formula & system & method & remark & result \\
\hline
Me-amd adsorbed on Co/Si-terminated CoSi2(110) & Me-amd: N,N'-dimethylacetamidinate & rev-vdW-DF2 & - & minimum adsorbate–surface N–Co distance 1.95 Å; minimum adsorbate–surface N–Si distance 1.83 Å; d_max(C-N) within the adsorbate 1.47 Å; internal C-C bond length of the adsorbate 1.51 Å \\
single N atom bound to the Al/Co-terminated CoAl(110) slab already bearing 14.3 O adatoms per nm² & A = 0.91 nm² & rev-vdW-DF2 & the surface itself rearranges; the layer rearranges into a lower form than its reference; an adsorbed state may be short-lived; may include a further rebuilding of the surface; the layer is metastable & minimum adsorbate–surface N–Co distance 1.79 Å; minimum adsorbate–surface N–Al distance 2.01 Å \\